| Formula | Case | Method | Remark | Energy of mixing from GeSe and GeTe as such sheets [meV/atom] |
|---|---|---|---|---|
| ordered GeTe0.75Se0.25 | sheet | PET-MAD-S 1.6 (machine-learned potential) | doubtful: it relaxed to a cell whose proportions differ from the given one's by over 8% | 8.359 |